According to r2SCAN, L21 TiCo2Ge ((110) plane strained biaxially by +2%, remaining dimensions unchanged) has a lowest zone-center optical phonon frequency (negative if imaginary) of 191.2 1/cm.
According to MACE-MPA-0 (machine-learned potential), Ba2SrMn2O8 (space group R-3m) (+1.5% biaxial strain in the (0001) plane, other dimensions held) has a total energy per atom referenced to zero strain of 3.350 meV per atom and a mean biaxial stress (tension positive) of 2.241 GPa.
At the r2SCAN level, Ti3Mo3Ge2Si (space group P-62m) (-1% uniaxial strain along [0001]) (remark: without LO-TO splitting) shows a top zone-centre optical mode of 452 1/cm.
According to PET-OMat-S (machine-learned potential), Ti7Ge (space group Pm-3) has a formation energy per atom of -0.16 eV atom⁻¹.
According to PBEsol, Na3In2GaO6 (space group P-31m) (ε = +2% along [0001], all other strain components zero) (remark: without LO-TO splitting) has a top zone-centre optical mode of 500 1/cm.
According to HSE06, Ti2Rh (space group I4/mmm) ((100) plane strained biaxially by +1%, remaining dimensions unchanged) (remark: without LO-TO splitting) has a top zone-centre optical mode of 360 1/cm.
At the PET-OMat-S (machine-learned potential) level, D022 NbAl3 (ε = -1.5% along [100], all other strain components zero) shows a total energy per atom referenced to zero strain of 2.461 meV per atom and a uniaxial stress (tension positive) of -3.278 GPa.
At the r2SCAN level, Ca4GeAs (space group P4/mmm) (fixed Ca4SnAs cell) shows a ⟨dNN⟩ of 3.135 Å and a mean Ge-site bond distance (CN = 8) of 3.131 Å.